Simulation summary

Formula, Space group, Functional, Result
PuSr2Li2N4, #12, r²SCAN shifted to the HSE06 gap, "static refractive index n(0) 3.05; electronic contribution to the dielectric constant 9.27; Δn (long-wavelength limit) 1.312; double refraction for 589 nm light 2.315; E_onset (direct absorption, α = 1/μm) 1.72 eV; calculated E_onset − E_g 0.15 eV"
AgTe2Se3, Immm, r²SCAN+rVV10, interband contribution to ε_2 at 0.5 eV 131; interband contribution to ε_2 at 0.75 eV 91; interband contribution to ε_2 at 1 eV 49; interband contribution to ε_2 at 1.25 eV 27; interband contribution to ε_2 at 1.5 eV 24; interband contribution to ε_2 at 2 eV 21